Calculated properties

## ZrV2C2 (R-3m, no. 166)
vdW-DF-cx results
electronic density of states near the Fermi level (within about 0.2 eV): 0.443 states/eV per atom

## Nb2Se (P4/nmm, no. 129)
SCAN+rVV10 results
electronic density of states near the Fermi level (within about 0.2 eV): 0.568 states/eV per atom

## Hf2V3Pt (R-3m, no. 166), under uniaxial strain of +0.75% in the [0001] direction
r²SCAN+D3(BJ) results
electronic density of states near the Fermi level (within about 0.2 eV): 0.752 states/eV per atom
strain energy E_s: 0.637 meV per atom
stress along the uniaxial loading direction (positive for tension): 1.839 GPa

## Ag2Ni3In (R-3m, no. 166), at the lattice parameters of Mg2Ni3In
LDA results
electronic density of states near the Fermi level (within about 0.2 eV): 0.740 states/eV per atom

## VRh2 (Cmcm, no. 63)
PBEsol results
electronic density of states near the Fermi level (within about 0.2 eV): 1.159 states/eV per atom
isotropic shear modulus μ (Hill approximation): 107.5 GPa
Hill-averaged Young's modulus: 285.0 GPa
ν_VRH: 0.326
longitudinal wave velocity of the polycrystalline aggregate: 6.228 km/s
polycrystalline transverse sound velocity: 3.166 km/s

## B5N4Sb (I-4m2, no. 119)
PBEsol results
electronic density of states near the Fermi level (within about 0.2 eV): 0.118 states/eV per atom

## MgScRh4 (F-43m, no. 216), at the lattice parameters of MgLaRh4
WC results
electronic density of states near the Fermi level (within about 0.2 eV): 0.886 states/eV per atom

## Zr4CuSnC2 (P-6m2, no. 187)
r²SCAN+D3(BJ)+SOC results
electronic density of states near the Fermi level (within about 0.2 eV): 0.626 states/eV per atom

## MoPt2Al (P4/mmm, no. 123)
PBEsol results
electronic density of states near the Fermi level (within about 0.2 eV): 0.735 states/eV per atom
average v_F: 4.260 10⁵ m/s
isotropic shear modulus μ (Hill approximation): 101.7 GPa
Hill-averaged Young's modulus: 268.8 GPa
elastic stiffness constant C11: 451.1 GPa
elastic stiffness constant C12: 95.71 GPa

## Sn2In2Te5 (P-3m1, no. 164)
r²SCAN+SOC results
electronic density of states near the Fermi level (within about 0.2 eV): 0.196 states/eV per atom

## WRh2Cu (Pmmm, no. 47)
r²SCAN results
electronic density of states near the Fermi level (within about 0.2 eV): 0.493 states/eV per atom
average v_F: 6.208 10⁵ m/s
isotropically averaged Drude plasma energy: 6.342 eV
direction-averaged ρλ: 8.205 10⁻¹⁶ Ω m²

## In3Ni2 (Immm, no. 71)
BEEF-vdW results
electronic density of states near the Fermi level (within about 0.2 eV): 0.389 states/eV per atom

## CdAl2Te4 (I422, no. 97)
rev-vdW-DF2 results
electronic density of states near the Fermi level (within about 0.2 eV): 0.236 states/eV per atom

## Ba2MnZn2Sb2O2 (I4/mmm)
r²SCAN+SOC results
electronic density of states near the Fermi level (within about 0.2 eV): 0.051 states/eV per atom
largest on-site spin moment: 4.420 μB
highest atom-resolved orbital moment m_L in absolute value: 0.002 μB

## VIr (P4/mmm, no. 123), at the lattice parameters of VNi
LDA results
electronic density of states near the Fermi level (within about 0.2 eV): 0.895 states/eV per atom
average v_F: 6.057 10⁵ m/s

## TaMo2N3 (R32)
optB88-vdW results
electronic density of states near the Fermi level (within about 0.2 eV): 0.541 states/eV per atom

## TiRhCo4 (F-43m, no. 216)
r²SCAN results
remark: doubtful
electronic density of states near the Fermi level (within about 0.2 eV): 0.824 states/eV per atom
spin polarisation of the electronic states near the Fermi level: -48.06 %
largest on-site spin moment: 1.880 μB

## HfNi2Cu (I4/mmm, no. 139)
r²SCAN results
electronic density of states near the Fermi level (within about 0.2 eV): 0.378 states/eV per atom
average v_F: 4.881 10⁵ m/s
isotropically averaged Drude plasma energy: 4.623 eV
intraband plasma frequency ω_p (E ∥ ab): 4.442 eV
intraband plasma energy for polarisation parallel to the c axis: 4.965 eV
direction-averaged ρλ: 12.79 10⁻¹⁶ Ω m²

## Nb4B2SnTe (P-6m2), +2.4% uniaxial strain along [11-20]
r²SCAN+SOC results
electronic density of states near the Fermi level (within about 0.2 eV): 0.380 states/eV per atom
strain energy E_s: 5.306 meV per atom
stress along the uniaxial loading direction (positive for tension): 4.247 GPa

## Ti3Nb2Pd (P4/mmm, no. 123)
PBEsol+SOC results
electronic density of states near the Fermi level (within about 0.2 eV): 1.277 states/eV per atom

## HfTiMoCo (P4mm, no. 99)
PBEsol+SOC results
electronic density of states near the Fermi level (within about 0.2 eV): 0.954 states/eV per atom
largest on-site spin moment: 0.352 μB
highest atom-resolved orbital moment m_L in absolute value: 0.028 μB

## LuCu2 (Fd-3m, no. 227)
WC results
electronic density of states near the Fermi level (within about 0.2 eV): 0.727 states/eV per atom

## TiVTaC3 (Imm2, no. 44)
HSEsol results
electronic density of states near the Fermi level (within about 0.2 eV): 0.282 states/eV per atom

## CdSe (Fm-3m), +2% biaxial strain in the (001) plane
r²SCAN results
electronic density of states near the Fermi level (within about 0.2 eV): 0.175 states/eV per atom
average v_F: 3.059 10⁵ m/s
strain energy E_s: 6.263 meV per atom
mean biaxial stress (tension positive): 2.293 GPa